Computed values

Q: What does r2SCAN on HSE06 geometries give for substitutional Mo (MoC) in C (Fd-3m) (charge -1, spin 1/2, about D2d symmetry, nucleus: C with 4 C at 1.53 to 1.55 Å, 4.38 Å from the atom with the most spin, mean of 4 alike)?
A: The Voronoi spin population of the atom is 0.001 electrons.

Task: estimate the r2SCAN with a full core hole result for an O atom (neighbours Ga at 1.83 Å (which has 4 O), Ga at 1.87 Å (4 O), Ga at 1.87 Å (4 O)) in amorphous indium gallium oxide with an atomic In:Ga ratio of 1:5 (defect-free, quenched sample 8, 1 eV broadening, energy scale calibrated to ZnO's measured peak) (remark: such values missed their lab check; a learned potential made the glass).
Answer: X-ray absorption onset E_onset at the O K edge (0.25 Mb criterion) 532.96 eV, absorption-weighted mean photon energy ⟨E⟩ at the O K edge from 528 to 548 eV 538.96 eV and position of the only O K-edge absorption peak 536.7 eV

Q: What does DFT (r2SCAN) give for a Ta–vacancy defect pair (TaHf–VHf) in ordered Hf0.5Zr0.5O2 (Pc) (an ordered alloy, in its lowest form at each charge) (remark: not checked against measurements)?
A: The relaxation volume for q = -1, E_F at the VBM is 0.0 Å3, the V_rel (q = -1, E_F = CBM) is -2.1 Å3, the biaxial strain coefficient of the formation energy ((001) plane, tensile strain positive) in charge state -1, Fermi energy at the valence-band maximum is 95 meV/% and the ∂E_form/∂ε for [100] uniaxial loading with free lateral relaxation, tensile strain positive, charge -1, Fermi energy at the VBM is 83 meV/%.

Q: What does DFT (PBEsol) give for randomly placed Si atoms on Al sites in AlIr (Pm-3m) (11.8 per 100 lattice sites, or 24% of the Al sites) (remark: a cell changed shape, which a film might not allow)?
A: The r.m.s. atomic displacement √⟨u²⟩ relative to the lattice sites is 0.09 Å and the ε_max, largest principal strain against the volume-matched perfect crystal, in any cell, ±2 pp is 8.2 %.

Task: estimate the r2SCAN+rVV10 result for a surface O atom (bonded to H and Zn, and to Sn of the adsorbate; donating an H bond to O; 0.6 Å above the adsorbate-free surface's top heavy atom) beside the adsorbed product of the step O-H* + SnMe(NMe2)3 → O-SnMe(NMe2)2* + HNMe2 on hydroxylated wurtzite ZnO(0001) (5.6 bridging OH/nm²) (coverage 0.92 per nm²) (remark: the slab has an unscreened polarization field; the product may have lower forms).
Answer: d(O–H) 0.97 Å, d(O–Zn) 2.01 Å, O–Sn(ads) bond length 2.14 Å and H···O hydrogen-bond length (as donor) 2.00 Å

Task: estimate the DFT (r2SCAN) result for dissolved Li in Nb4N3 (I4/mmm) (rich limits set by the pure elements or spontaneous vacancies, ignoring other compounds) (remark: this method missed its lab check).
Answer: equilibrium E_a for Nb-vacancy-assisted diffusion from the ground-state site, Nb-rich 5.20 eV and Q (V_Nb mechanism, equilibrium, N-rich, from the most stable site) 3.57 eV

Q: What does DFT (r2SCAN) give for Al-doped polar orthorhombic HfO2 (Pca2₁) with Al on 12.5% of cation sites and charge-compensating vacancies on 3.12% of O sites ((001) film at 0% biaxial strain, one quasi-random Hf28Al4O62 cell, uniform polarization reversal through the tetragonal structure) (remark: not checked against measurements; a more distorted form of the stress-free polar phase is lower; the tetragonal structure is distorted)?
A: The energy of the polarization-reversed state with respect to the starting state, for a fixed dopant arrangement is 10.0 meV per formula unit and the P_s along c (ΔP/2) is 30.6 μC/cm2.

Task: estimate the B3LYP-D4/C-PCM result for the second transition state in the aqueous cleavage of the Ge-Si bond of Ge(SiH3)2(OH)-SiH3 (a cluster model of SiGe) by F⁻ with NH4⁺ (3 further explicit waters, etchant at 1 mol/L, its parts already together, direct path with no adduct; at this point: H transfer).
Answer: Ge–Si distance to the leaving group 4.081 Å and magnitude of the imaginary frequency ν‡ 1081 cm^-1